First-principles data

[DFT (r2SCAN)] bulk diffusion of Mn in Cu (remark: this method missed its lab check): energy of the substitutional Mn above the most stable state of Mn there = 0.00 eV, energy of the pair of substitutional Mn and a vacancy on Cu sites above the most stable state of Mn there = 1.13 eV